Simulation summary

[RPA+ on r2SCAN's orbitals] HfO2, La migration by the interstitial mechanism, monoclinic, charge +3 (remark: In r2SCAN a form with the displaced host atom further from the guest, or the host further rearranged, lies up to 0.1 eV below the lowest compact form; this method missed its lab check): diffusion barrier along [1 1 0] = 2.09 eV
[hybrid DFT (HSE06)] zinc-blende AlAs, Arᵢ migration, net charge 0: three-dimensional diffusion barrier = 1.17 eV
[RPA+ on HSE06's orbitals] BN, P migration by the interstitial mechanism, zinc-blende, charge -1 (remark: The r2SCAN search in the smaller supercell gave a path whose top lies 0.3 eV above this path's highest saddle in that same cell; this method missed its lab check): three-dimensional diffusion barrier = 5.75 eV
[hybrid DFT (HSE06)] anatase TiO₂, Clᵢ migration, singly positive (remark: this method missed its lab check): activation energy for migration in the (0 0 1) plane = 0.96 eV
[hybrid DFT (HSE06)] ZrSiO4 [I41/amd], Be migration by the interstitial mechanism, zircon-type, charge +2: migration energy barrier along the [0 0 1] direction = 0.36 eV
[DFT (r2SCAN)] fluorite-type CaF₂ [Fm3̄m, #225], Asᵢ migration, singly negative: (1 1 1) in-plane migration barrier = 0.17 eV, three-dimensional diffusion barrier (upper limit) = 0.40 eV
[RPA+ on r2SCAN's orbitals] zinc-blende ZnS, Nᵢ migration, singly negative (remark: this method missed its lab check): three-dimensional diffusion barrier = 1.42 eV
[DFT (r2SCAN)] bcc Mo [Im3̄m, #229], migration of the Au_Mo–V_Mo pair: three-dimensional migration energy = 1.52 eV, highest saddle-point energy for solute jumps = 0.69 eV, Qd = 3.89 eV, E_form(vacancy) = 3.07 eV, solute–vacancy pair binding energy (negative = repulsive) = 0.70 eV
[DFT (r2SCAN)] GaAs [F-43m], Se migration by the vacancy mechanism, zinc-blende, on As's site, paired with a vacancy of As, charge +2 (remark: The guest and the vacancy have formal charges of one sign, so they may repel, and be kept together only by the definition): three-dimensional migration energy = 2.29 eV, highest saddle-point energy for solute jumps = 1.86 eV
[DFT (r2SCAN)] monoclinic ZrO₂ [P2₁/c, #14], Kᵢ migration, singly positive: migration energy barrier along the [0 1 0] direction = 2.07 eV, diffusion barrier in the (1̄ 0 2) plane (upper limit) = 2.17 eV, three-dimensional diffusion barrier (upper limit) = 2.47 eV
[RPA+ on r2SCAN's orbitals] wurtzite AlN, migration of the In_Al–V_Al pair, triply negative (remark: this method missed its lab check): activation energy for migration in the (0 0 1) plane = 2.35 eV
[DFT (r2SCAN)] diamond-cubic Si, Bᵢ migration, singly positive: three-dimensional diffusion barrier = 0.74 eV
[RPA+ on r2SCAN's orbitals] wurtzite GaN, Geᵢ migration, net charge +4 (remark: In r2SCAN a form with the displaced host atom further from the guest, or the host further rearranged, lies up to 0.5 eV below the lowest compact form; this method missed its lab check): activation energy for migration in the (0 0 1) plane = 1.92 eV
[DFT (r2SCAN)] bixbyite Y₂O₃ [Ia3̄, #206], migration of the S_O–V_O pair, net charge 0 (remark: At the highest saddle the closed shell isn't the lowest electronic state): three-dimensional migration energy = 2.42 eV, highest saddle-point energy for solute jumps = 2.16 eV
[DFT (r2SCAN)] hexagonal La₂O₃ [P3̄m1, #164], migration of the Cl_O–V_O pair, triply positive (remark: The guest and the vacancy have formal charges of one sign, so they may repel, and be kept together only by the definition; In r2SCAN a form with the empty site further from the guest, or the host further rearranged, lies up to 0.2 eV below the lowest compact form): (0 0 1) in-plane migration barrier = 1.03 eV, three-dimensional diffusion barrier (upper limit) = 3.25 eV
[CCSD(T) embedded in RPA+] rock-salt LiF, Li diffusion via vacancies, singly negative: migration barrier for a nearest-neighbor hop of 2.82 Å = 0.68 eV